Simulation summary

Within r²SCAN, Pd6AlBi (P4/mmm) (under uniaxial strain of -1.5% in the [001] direction, other dimensions fixed) (remark: doubtful) is found to have a density of states within about 0.2 eV of the Fermi level of 0.267 states/eV per atom. Within PET-OMAD-S (machine-learned potential), Pb3Si3C2 (P3m1) (remark: without LO-TO splitting) is found to have a top optical phonon of 554 cm-1. GaAl2BN4 (Pmm2) (pressure: 8 GPa) was studied in rev-vdW-DF2, where its hole mass (harmonic mean over directions) equals 1.111 m_e. Within r²SCAN, CsLiWO4 (F-43m) is found to have a bulk modulus of 37 GPa.